{"compound": "NaLi2AgHfS4", "space_group": "P-42m", "method": "HSE", "remark": "doubtful: it includes the strain energy of another functional's geometry", "mixing enthalpy with respect to P4̄3m NaAg₃HfS₄ and P4̄3m NaLi₃HfS₄ [meV atom⁻¹]": -7.787}